Calculated properties

| Crystal | Symmetry | System | Method | Remark | Result |
|---|---|---|---|---|---|
| SrMg₂P₂O₈ | P3̄ | - | PET-MAD-S 1.6 (machine-learned potential) | - | bulk modulus 81 GPa |
| SrCdSn | P6₃mc | - | HSE06 | - | bulk modulus 40 GPa |
| AgAlS2 | P3m1 | - | PBEsol | - | bulk modulus 88 GPa |
| In₄BSb₅ | Imm2 | +1% biaxial (001) strain at constant perpendicular cell length | r2SCAN | without LO-TO splitting | highest zone-center phonon frequency 515 cm-1 |